{"formula": "monoclinic hafnia", "case": "Sr replacing Hf (SrHf)", "xc": "HSE06 hybrid DFT", "magnetic moment (q = -2) [μB]": 0}
{"formula": "α-gallium nitride", "case": "Zn–C complex (ZnGa–CGa)", "xc": "HSE06 hybrid DFT", "magnetic moment (q = +1) [μB]": 1, "magnetic moment (q = 0) [μB]": 0}
{"formula": "α-quartz silica", "sg": "P3₂21", "case": "Na–C complex (Naᵢ–C_Si)", "xc": "HSE06 hybrid DFT", "remark": "C_Si–Na_i can rearrange into a lower defect", "magnetic moment (q = +2) [μB]": 1, "magnetic moment (q = +1) [μB]": 0, "magnetic moment (q = 0) [μB]": 1}
{"formula": "IGZO", "sg": "P2/m", "case": "Mg replacing Zn (MgZn), atomically ordered alloy", "xc": "HSE06 hybrid DFT", "magnetic moment (q = 0) [μB]": 0}
{"formula": "diamond cubic Si", "sg": "Fd-3m", "case": "B on Si's site next to interstitial Ni", "xc": "HSE06 hybrid DFT", "magnetic moment (q = 0) [μB]": 1, "magnetic moment (q = -1) [μB]": 0}
{"formula": "4H-silicon carbide", "sg": "P6₃mc", "case": "vanadium replacing Si neighboring P replacing Si", "xc": "HSE06 hybrid DFT", "magnetic moment (q = +2) [μB]": 0, "magnetic moment (q = +1) [μB]": 1, "magnetic moment (q = 0) [μB]": 2}
{"formula": "2H-aluminum nitride", "case": "Y–Ge complex (YAl–GeAl)", "xc": "HSE06 hybrid DFT", "remark": "the host may rearrange around Ge_Al–Y_Al(-2); some electrons of Ge_Al–Y_Al(-2) may be the host's own; a lower state of Ge_Al–Y_Al(-2) may be missing", "magnetic moment (q = -2) [μB]": 1}
{"formula": "β-gallium(III) oxide", "sg": "C2/m", "case": "Sn–Si complex (SnGa–SiGa)", "xc": "HSE06 hybrid DFT", "magnetic moment (q = +2) [μB]": 0}
{"formula": "α-aluminum oxide", "case": "Zr–F complex (ZrAl–FO)", "xc": "HSE06 hybrid DFT", "remark": "some electrons of F_O–Zr_Al(-3) may be the host's own", "magnetic moment (q = -3) [μB]": 1}
{"formula": "monoclinic zirconium dioxide", "sg": "P2₁/c", "case": "Sc–Ge complex (ScZr–GeZr)", "xc": "HSE06 hybrid DFT", "magnetic moment (q = 0) [μB]": 1, "magnetic moment (q = -1) [μB]": 0, "magnetic moment (q = -3) [μB]": 0}